{"compound": "freestanding (110)-oriented monoclinic ZrO2 (P21/c) thin film with a thickness of 7 cation layers", "system": "nothing adsorbed on either face", "method": "r2SCAN+rVV10", "remark": "not checked against measurements", "surface stress along the cell's 5.29 Å edge (positive if tensile) [N/m]": -0.61, "surface stress perpendicular to the cell's 5.29 Å edge (positive if tensile) [N/m]": 4.17, "magnitude of the shear surface stress along the cell's 5.29 Å edge [N/m]": 0.07}